Computed values

InGaZnO$_4$ in a low-density amorphous state at 5.24 g/cm³, Ga atom (bonded to 4 O; 3.34 Å from the defect) at interstitial H (charge +1; as a hydroxyl; nearest metals In at 2.6 Å, Zn at 2.7 Å, Zn at 2.7 Å, Zn at 2.7 Å and Ga at 3.3 Å) by LAK on r2SCAN geometries (remark: such values missed their lab check; a learned potential made the glass) -> C_Q(⁷¹Ga) 13.8 MHz